Calculated properties

Task: estimate the HSE06 result for thortveitite (Sc2Si2O7) (C2/m).
Answer: enthalpy of formation -3.33 eV per atom

Task: estimate the r2SCAN result for Y₃MgC (Pm3̄m, No. 221).
Answer: calculated density 4.05 g cm⁻³, E_hull (compound itself excluded from the hull) -2 meV atom⁻¹, E_coh 4.64 eV per atom and DOS at the Fermi level 0.41 per eV per atom